With DFT (r2SCAN), we obtain for Cr2V4N7 (space group P-6m2) a total magnetic moment per atom of 0.00 μ_B/atom.
Calculations on ThCr2Si2-type LaIr₂Si₂ with DFT (PBEsol) yield a total magnetic moment per atom of 0.00 μ_B/atom.